Calculations on an H atom (neighbours Zn at 1.85 Å (which has 4 O); nearest O at 2.37 and 2.59 Å) with the most spin in its sphere at interstitial H (charge 0; as H on metal; nearest metals Zn at 1.9 Å, In at 2.7 Å, Ga at 2.9 Å, Ga at 3.2 Å and In at 3.2 Å) in glassy InGaZnO₄ with DFT-r2SCAN (remark: a learned potential made the glass; the structure isn't a minimum in HSE06; this form is never the stable one in HSE06) yield an isotropic ¹H hyperfine coupling of 1103 MHz, a principal ¹H hyperfine value (smallest in size) of 1099 MHz, a principal ¹H hyperfine value (middle in size) of 1105 MHz and a principal ¹H hyperfine value (largest in size) of 1106 MHz.